Calculated properties

crystal	symmetry	system	theory	remark	result
3C-SiC	F-43m	Ag on Si's site, neutral, 3 unpaired electrons	r2SCAN	-	Ag–C interatomic distance (4 closest C neighbours) 2.14 angstrom; radial force constant kr between Ag and each of its 4 nearest C neighbours 5.8 eV/Å²
F on O's site in amorphous InGaZnO4	-	at an O site originally bonded to Ga at 1.82 Å, Zn at 2.01 Å, In at 2.11 Å, Fermi level at the conduction band minimum, against ½F2 and ½O2	HSE06	a learned potential made the glass; not checked against measurements; one site in one model	formation energy in charge state +1 -0.59 eV
dissociative electron attachment to gas-phase ZrCl producing Zr⁻ and Cl	-	-	ωB97M-V//ωB97X-D3(BJ)	not checked against measurements; a ground state's spin is unsure; an atom's spin-orbit lowering may be too small	0 K thermochemical limit for the reaction 4.35 eV
amorphous indium-gallium oxide (1:1 In:Ga)	-	O atom (neighbours Ga at 1.83 Å (which has 3 O), In at 2.24 Å (6 O), In at 2.36 Å (7 O), In at 2.59 Å (6 O); 2.9 Å from the defect) at an O vacancy (charge +1; the missing O was bonded to 1 In and 2 Ga; nearest metals Ga at 1.7 Å, Ga at 1.7 Å, In at 2.6 Å, In at 3.6 Å and In at 3.9 Å)	r2SCAN	not checked against measurements; a learned potential made the glass; this form is never the stable one in HSE06	A_iso(¹⁷O) -44.5 MHz; oxygen-17 principal hyperfine parameter A of smallest magnitude -23.4 MHz; principal value of A(¹⁷O) with the second-largest magnitude -23.5 MHz; oxygen-17 principal hyperfine parameter A of largest magnitude -86.6 MHz
α-GaN	-	Sr replacing Ga	r2SCAN	-	nearest-neighbour distance dNN of Sr (neighbour: N), charge +1 2.32 angstrom; displacement of Sr from the lattice site in charge state +1 0.09 angstrom; nearest-neighbour distance dNN of Sr (neighbour: N), charge 0 2.28 angstrom; displacement of Sr from the lattice site in charge state 0 0.19 angstrom; nearest-neighbour distance dNN of Sr (neighbour: N), charge -1 2.30 angstrom; displacement of Sr from the lattice site in charge state -1 0.03 angstrom
clean β-Si3N4(0001) surface	-	Cl atom (bonded to H, and to Si of the surface) of intact adsorbed HCl, adsorbate coverage of 0.67 per nm²	PBEsol ΔSCF on r²SCAN+rVV10 geometries	its lab check passed, but had no case like this; the surface is metastable, as it has a lower form; at best metastable, as a reacted form is lower	Cl 2p3/2 BE (vs. E_vac of the adsorbate-free surface, one-point calibration to experiment) 207.60 eV
a-HfO2 (6.7 OH/nm²)	-	N atom (in C8H25N4Zr; bonded to 2 C and Zr; one of 2 alike) of reacted Zr(NMe2)4 (turned into C8H25N4Zr (with H from the slab, on Hf and O)), adsorbate coverage of 0.84 per nm²	r²SCAN ΔSCF on r²SCAN+rVV10 geometries	its lab check passed, but had no case like this; one small patch, and a learned potential made the glass; other products may be lower	N 1s BE (vs. E_vac of the adsorbate-free surface, one-point calibration to experiment) 402.41 eV
gaseous AsEt	-	name: ethylarsenic	ωB97M-V without VV10//ωB97X-D3(BJ)	not checked against measurements	static electronic polarizability (αxx + αyy + αzz)/3 8.78 Å^3
a-In–Ga–Zn–O with cation ratio In:Ga:Zn = 1:3:6	-	O atom (neighbours Zn at 1.90 Å (which has 4 O), Zn at 1.97 Å (4 O), Zn at 2.00 Å (4 O), Zn at 2.09 Å (5 O); 3.06 Å from the defect) at an O vacancy holding one H (charge -1; as H on metal; the missing O was bonded to 2 Ga and 2 Zn; nearest metals Ga at 1.3 Å, Zn at 1.8 Å, Zn at 2.0 Å, Zn at 3.1 Å and Ga at 3.6 Å)	r2SCAN	such values missed their lab check; a learned potential made the glass; metals trap two of the electrons, and in HSE06 such forms are almost never as stable as charge +1; includes a lasting rearrangement of the glass	¹⁷O QCC (C_Q) 2.07 MHz; asymmetry parameter of the nuclear quadrupole interaction 0.15
bare Si(001)-(2×1) surface, biaxial strain +1.5%	-	reaction P (adatom) + Si (top layer) → P (top layer) + Si (adatom) (an adatom's exchange into the top layer), 2.44 nm² surface cell	r²SCAN+rVV10	not checked against measurements; a bare dimer is flat rather than buckled in some state; on this stretched face a flat dimer may be lower	reaction energy, E(products) − E(reactants) 0.72 eV; E_rxn to the product, at the best site located 0.20 eV
amorphous In-Ga oxide (In:Ga = 3:1)	-	H atom (of a hydroxyl; nearest O at 0.972 and 2.32 Å; its O has In at 2.13 Å (which has 6 O), Ga at 2.20 Å (5 O), In at 2.25 Å (5 O)) at interstitial H (charge +1; as a hydroxyl; nearest metals In at 2.8 Å, Ga at 2.9 Å, In at 2.9 Å, In at 3.1 Å and In at 3.1 Å)	r2SCAN	such values missed their lab check, which had only other elements; a learned potential made the glass; includes a lasting rearrangement of the glass	²H C_Q 0.279 MHz; asymmetry parameter of the nuclear quadrupole interaction 0.01
tetragonal (P42/nmc) Hf0.5Zr0.5O2 with Se on 3.12% of the anion sites	-	stress-free, one quasi-random Hf16Zr16O62Se2 cell	HSE06	not checked against measurements; the tetragonal cell is distorted, and is tetragonal only on average	average high-frequency dielectric constant ε∞ 4.72